{"formula": "Cd₂Mg₃S₆Zn", "sg": "Pm", "xc": "DFT (r2SCAN)", "remark": "doubtful: it includes the strain energy of another functional's geometry", "mixing energy relative to CdZn₂S₃ and CdMg₂S₃ in the R3m structure [meV per atom]": 4.468}